Computed values

formula & symmetry & system & method & remark & result & experiment \\
\hline
Co$_2$B (dicobalt boride) & #140 & (312) slab & r²SCAN & - & work function 4.76 eV & - \\
MnSe$_2$O$_5$ & #15 & - & the RPA on the spins' coupling (on r2SCAN+U's orbitals) & too small to rank the orders & lead of parallel spins by the RPA -2 meV per magnetic atom & - \\
MgCu2-type SrAl2 & Fd-3m & - & r²SCAN & - & energy of formation -0.28 eV/atom & - \\
Co$_2$PS$_3$ & #4 & - & r²SCAN & - & volume 13.6 Å³/atom & - \\
Ba$_3$PdIn$_2$ & #15 & - & r²SCAN & - & bulk modulus 25 GPa & - \\
Sr2Ca2P2O & I4/mmm & - & diffusion Monte Carlo on cohesion (with LDA's fixed nodes) & - & cohesive energy by diffusion Monte Carlo 4.22 eV per atom & - \\
LaGaSe$_2$ & #166 & light: 405, lifetime: 1, gap: HSE06, bands: semilocal & AMSET (on r2SCAN's bands) & - & mobility of electrons in the cell 12.0 cm²/(V s); mobility of holes in the cell 48.9 cm²/(V s) & - \\
Mg$_2$ZnS$_3$ & #9 & - & r²SCAN & - & net moment 0.00 μB/atom & - \\
Ta$_4$Fe$_4$Si$_7$ & #139 & - & r²SCAN & - & bulk modulus 207 GPa & - \\
Ti$_2$SnO$_6$ & #136 & - & r²SCAN & - & energy of formation -2.80 eV/atom & - \\
α-vanadium oxysulfate & - & - & r2SCAN+U+rVV10 & - & shear modulus 57 GPa; Young's modulus 131 GPa & - \\
Zr2Al3 & Fdd2 & (120) surface & r²SCAN & - & surface energy 1.83 J/m2 & - \\
Nb$_6$PtIn & #200 & - & r²SCAN & - & volume 17.9 Å³/atom & - \\
SrCa4O5 & C2/m & - & r²SCAN & - & volume 14.5 Å³/atom & - \\
B2 TiZn(211) slab & #221 & - & r²SCAN & - & work function 3.94 eV & - \\
K$_3$I$_2$Br & #164 & - & r²SCAN & - & bulk modulus 13 GPa & - \\
NiV$_{11}$O$_{18}$ & #1 & - & r2SCAN+U & the magnetic order is undecided & net moment 0.63 μB/atom & - \\
spinel cobalt ferrite & #227 & - & r2SCAN+U & - & density 5.16 g/cm³; energy above competing phases 11 meV/atom & density = 5.29 g/cm³ (spinel, X-ray density) \\
Sc2CoZn & P4/mmm & - & r²SCAN & - & net moment 0.00 μB/atom & - \\
Li$_3$Mg$_5$GeSb$_3$ & #160 & - & r²SCAN & - & net moment 0.00 μB/atom & - \\
Ba$_3$NiO$_4$ & #148 & - & r2SCAN+U & - & largest atomic moment 1.47 μB; magnetisation 0.00 T; lead of parallel spins over the best other order -1 meV per magnetic atom & - \\
Ga2AlAsS3 & Cm & (11-1) surface & r2SCAN+rVV10 & - & surface energy 0.75 J/m2 & - \\
Yb$_2$Fe$_3$O$_7$(10$\bar{1}$0) slab & #194 & - & r²SCAN & - & work function 4.38 eV & - \\
CsAsF$_6$ (caesium hexafluoroarsenate) & #148 & - & AFQMC on cohesion (with the RPA's size correction) & - & cohesive energy by AFQMC 3.76 eV per atom; share of the cohesive energy that comes from correlation 39 % & - \\